DFT results

pyrophyllite dehydroxylate (Al2Si4O11) by MACE-MPA-0+D3(BJ) (machine-learned potential) -> E_f -3.03 eV per atom
MoCu3Se4 (molybdenum copper selenide) (No. 215) by PBEsol -> E_f -0.25 eV per atom
La2Ni3ZnSb4 (P-4m2) by r2SCAN -> E_f -0.69 eV per atom
intermetallic Hf5Ag3 (No. 123) by r2SCAN -> E_f -0.05 eV per atom